Simulation summary

| Formula | Symmetry | System | observed | Theory | Result |
|---|---|---|---|---|---|
| CoGaAl2 | P42/mnm | - | - | r2SCAN | mass density 5.04 g/cc; decomposition energy (negative if stable) 25 meV per atom; cohesive energy 3.99 eV per atom; density of states at the Fermi energy 0.21 per eV per atom |
| FeSc2RuTe6 | Pm | - | - | r²SCAN+rVV10 | mass density 6.67 g/cc; decomposition energy (negative if stable) 68 meV per atom; cohesive energy 4.30 eV per atom; density of states at the Fermi energy 0.12 per eV per atom |
| monoclinic CuO | C2/c | - | density 6.45 g/cm³ (298 K) | r²SCAN+U | mass density 6.22 g/cc; decomposition energy (negative if stable) 9 meV per atom |
| AlZr3N5 | C2/m, #12 | - | - | r²SCAN+rVV10 | mass density 5.39 g/cc; decomposition energy (negative if stable) 46 meV per atom; cohesive energy 6.86 eV per atom |
| CaMn5Al7 | Imm2, #44 | - | - | r2SCAN | mass density 4.04 g/cc; cohesive energy 3.59 eV per atom; density of states at the Fermi energy 0.561 per eV per atom |
| Ag2ScRuO5 | P21/c, #14 | - | - | r2SCAN | mass density 6.28 g/cc; decomposition energy (negative if stable) 46 meV per atom; cohesive energy 4.87 eV per atom |
| NiAu4S3 | P1, #1 | - | - | r²SCAN+rVV10 | mass density 11.38 g/cc; decomposition energy (negative if stable) 130 meV per atom; cohesive energy 3.74 eV per atom; density of states at the Fermi energy 0.38 per eV per atom |
| Cr2SnSe5 | C2/m | - | - | r²SCAN+rVV10 | mass density 5.83 g/cc; decomposition energy (negative if stable) 43 meV per atom; cohesive energy 3.70 eV per atom; density of states at the Fermi energy 0.09 per eV per atom |
| Ti2O3(SO4) | Cccm, #66 | - | - | r²SCAN+rVV10 | mass density 3.08 g/cc; decomposition energy (negative if stable) 54 meV per atom; cohesive energy 5.83 eV per atom |
| Ta2N | I41/amd | - | Ta2N (P63/mmc): cohesive energy 7.98 eV per atom (atomization enthalpy at 298 K, thermochemical cycle); Ta2N (hexagonal): density 15.81 g/cm³ | r2SCAN | mass density 15.83 g/cc; cohesive energy 7.84 eV per atom; density of states at the Fermi energy 0.363 per eV per atom |
| Y2MoN3 | P-1, #2 | - | - | r2SCAN | mass density 6.84 g/cc; decomposition energy (negative if stable) 128 meV per atom; cohesive energy 6.11 eV per atom |
| ScCr2Co | Pmma | no spin | - | r2SCAN | mass density 6.67 g/cc; cohesive energy 3.84 eV per atom; density of states at the Fermi energy 0.555 per eV per atom |